{"formula": "O vacancy plus N close to the interface between Al2O3 and the (0001) face of Al0.25Ga0.75N", "case": "1.1 Å into the amorphous Al2O3 from interface 2, the N face, (000-1), of Al0.25Ga0.75N against Al2O3", "xc": "HSE06", "remark": "one site in one model; the defect moves or rebonds away from this site; not checked against measurements", "energy of reaction for passivation, with the atomic chemical potential fixed by N2 molecules and E_F at the centre of the Al0.25Ga0.75N band gap (negative if energy is released) [eV]": -1.09, "defect passivation reaction energy from NH3 evolving 3/2 H2, exothermic negative, E_F at midgap of Al0.25Ga0.75N [eV]": 0.02}